DFT results

wurtzite zinc(II) oxide (space group No. 186), Au-for-Zn substitution, charge +2, spin 1/2, about Cs symmetry, nucleus: O with 4 Zn at 1.94 to 1.98 Å, 3.09 Å from the atom with the most spin, mean of 2 alike
functional: HSE06
net p spin on the atom (in its PAW sphere): 0.026 electrons

the gas-phase ion-pair formation e⁻ + Sn(OtBu) → Sn⁻ + OtBu⁺ (rearranged) + e⁻
functional: r²SCAN-D4//ωB97X-D3(BJ)
remark: not checked against measurements
thermochemical threshold energy at 0 K: 7.74 eV

hydroxyl-terminated α-Al₂O₃(0001) at a bridging OH coverage of 15.3 nm⁻², F atom (in F3Sn; bonded to Sn; accepting an H bond from O; one of 3 alike) of reacted SnF4 (split into F3HOSn (with OH from the slab, on O) and F (on Al)), adsorbed at a surface density of 0.73 × 10¹⁴ per cm²
functional: HSE06 ΔSCF on r²SCAN+rVV10 geometries
remark: not checked against measurements; other products may be lower
core-level F 1s binding-energy shift (relative to F bonded to Sn in gaseous SnF4): -3.60 eV

O vacancy near the interface of SiO₂ on both polar faces of 4H-SiC, 4.0 Å into the amorphous SiO2 from interface 1, the Si face, (0001), of 4H-SiC against SiO2, at a site bonded to 2 Si, Fermi level at the VBM of 4H-SiC, against O2 molecules
functional: HSE06
remark: one site in one model; a nearby site is lower; a lower state of another sort isn't counted; not checked against measurements
formation energy (charge +2): 6.29 eV